Within DD-r2SCAN, the lanthanum–carbon complex (LaHf–CO) in monoclinic hafnia (lowest formation energy configuration for each q) (remark: the supercell may bias an open shell's anisotropy; not checked against measurements) is found to have a dΔE_f/dε for (001) in-plane biaxial strain (positive in tension), q = -2, ε$_F$ = 0 at the VBM of -433 meV/% and a dE_f/dε (uniaxial stress ∥ [100], tensile ε > 0, q = -2, E$_F$ = E$_{VBM}$) of -200 meV/%.
Within HSE06, Hf on Al's site next to interstitial H in theta-Al2O3 [C2/m] (in its lowest form at each charge) (remark: the supercell may bias an open shell's anisotropy; not checked against measurements) is found to have a dΔE_f/dε for (001) in-plane biaxial strain (positive in tension), q = -1, ε$_F$ = 0 at the VBM of -266 meV/% and a dE_f/dε (uniaxial stress ∥ [100], tensile ε > 0, q = -1, E$_F$ = E$_{VBM}$) of -55 meV/%.
Within HSEsol, gold on the silicon site (AuSi) in quartz (silica) [P3$_2$21, no. 154] (lowest formation energy configuration for each q) (remark: the supercell may bias an open shell's anisotropy; not checked against measurements) is found to have a dΔE_f/dε for (001) in-plane biaxial strain (positive in tension), q = +1, ε$_F$ = 0 at the VBM of -26 meV/%, a rate of change of the formation energy with uniaxial-stress tensile strain along [100], q = +1, Fermi energy at the valence band edge, lowest value over orientations of -29 meV/% and a max. dE_f/dε over orientations (uniaxial stress ∥ [100], tensile ε > 0, q = +1, E$_F$ = E$_{VBM}$) of 18 meV/%.